## LaZnAl (space group Imm2)
HSE06 results
remark: doubtful: it includes the strain energy of another functional's geometry
formation energy from the elements: -0.5 eV atom⁻¹

## Ga$_{5}$N$_{2}$As$_{2}$Sb (space group R3m)
LDA results
remark: doubtful: it includes the strain energy of another functional's geometry
formation energy from the elements: -0.1 eV atom⁻¹

## Ca2ZnAs2 (space group Cmc21)
r2SCAN+D3(BJ) results
remark: doubtful: it includes the strain energy of another functional's geometry
formation energy from the elements: -1.2 eV atom⁻¹

## Y$_{3}$RhAl$_{3}$Sn$_{2}$ (space group P$\bar{6}$2m)
HSE06 results
formation energy from the elements: -0.9 eV atom⁻¹

## Ti4S5O (space group C2)
r²SCAN results
formation energy from the elements: -1.8 eV atom⁻¹

## CsKSe$_{6}$At$_{2}$ (space group R3)
r²SCAN results
formation energy from the elements: -0.4 eV atom⁻¹

## WIr$_{3}$ (space group Pm$\bar{3}$m)
r²SCAN results
formation energy from the elements: -0.3 eV atom⁻¹

## Ag2SnSSe2 (space group Cmc21)
AM05 results
formation energy from the elements: -0.2 eV atom⁻¹

## GaSiO$_{3}$ (space group P$\bar{3}$1m)
PBEsol+D3(BJ) results
formation energy from the elements: -2.2 eV atom⁻¹

## Al$_{3}$B$_{2}$NP$_{4}$ (space group R3m)
r²SCAN results
formation energy from the elements: -0.5 eV atom⁻¹

## Hf$_{3}$CP$_{2}$ (space group Immm)
MACE-MPA-0 (machine-learned potential) results
formation energy from the elements: -1.1 eV atom⁻¹

## Na2PdH4 (space group I4/mmm)
SevenNet-l3i5 (machine-learned potential) results
formation energy from the elements: -0.2 eV atom⁻¹